DFT results

At the HSE06 + SOC level, Ag$_4$HgGe$_2$S$_7$ (#9) shows an intrinsic Seebeck coefficient along the direction of highest electrical conductivity at 900 K of -851 μV/K, a Seebeck coefficient S of the undoped material at 900 K along the axis of second-highest conductivity of -788 μV/K and a S (undoped, third-best conducting axis, 900 K) of -773 μV/K.